First-principles data

[r²SCAN] orthorhombic YSc₂Ga [Cmcm]: mean atoms-in-molecules (AIM) basin volume for Y = 21.9 Å³, mean atoms-in-molecules (AIM) basin volume for Sc = 19.9 Å³, mean atoms-in-molecules (AIM) basin volume for Ga = 35.4 Å³
[r2SCAN+rVV10] rhombohedral SrLaSeS [R3m]: mean atoms-in-molecules (AIM) basin volume for Sr = 18.9 Å³, mean atoms-in-molecules (AIM) basin volume for La = 23.3 Å³, mean atoms-in-molecules (AIM) basin volume for Se = 35.7 Å³, mean atoms-in-molecules (AIM) basin volume for S = 31.9 Å³
[r²SCAN] alpha-Eu₂GeS₄: mean atoms-in-molecules (AIM) basin volume for Eu = 20.4 Å³, mean atoms-in-molecules (AIM) basin volume for Ge = 12.2 Å³, mean atoms-in-molecules (AIM) basin volume for S = 29.8 Å³
[r2SCAN+rVV10] orthorhombic In₂S₃ [Pbam]: mean atoms-in-molecules (AIM) basin volume for In = 17.6 Å³, mean atoms-in-molecules (AIM) basin volume for S = 28.1 Å³
[r²SCAN] Y2MnFeGe2C [Cm]: mean atoms-in-molecules (AIM) basin volume for Y = 15.2 Å³, mean atoms-in-molecules (AIM) basin volume for Mn = 13.1 Å³, mean atoms-in-molecules (AIM) basin volume for Fe = 13.6 Å³, mean atoms-in-molecules (AIM) basin volume for Ge = 23.3 Å³, mean atoms-in-molecules (AIM) basin volume for C = 14.7 Å³
[r²SCAN] cubic V₆IrSb [Pm3̄]: mean atoms-in-molecules (AIM) basin volume for V = 11.3 Å³, mean atoms-in-molecules (AIM) basin volume for Ir = 23.1 Å³, mean atoms-in-molecules (AIM) basin volume for Sb = 22.3 Å³
[r²SCAN] tetragonal HfAg [P4/nmm]: mean atoms-in-molecules (AIM) basin volume for Hf = 17.9 Å³, mean atoms-in-molecules (AIM) basin volume for Ag = 20.3 Å³
[r2SCAN+rVV10] Cs3GaS3 [C2/m]: mean atoms-in-molecules (AIM) basin volume for Cs = 38.7 Å³, mean atoms-in-molecules (AIM) basin volume for Ga = 13.0 Å³, mean atoms-in-molecules (AIM) basin volume for S = 36.2 Å³